DFT results

Task: estimate the PBEsol result for interstitial Fe in C [Fd-3m] (charge -2) (remark: from a small supercell, whose images affect the defect strongly).
Answer: minimum iron–carbon separation r_min 1.68 Å, spring constant for stretching between iron and the closest carbon atom 36.9 eV/Å², d(Fe–C) for the 2nd–4th nearest C atoms 1.80 Å, radial force constant k_r between Fe and each of the 2nd to 4th closest neighbouring C atoms 21.3 eV/Å², iron–carbon separation for the 5th to 6th closest neighbouring carbon atoms 1.83 Å and bond-stretching force constant k between Fe and its 5th through 6th closest C atoms 21.4 eV/Å²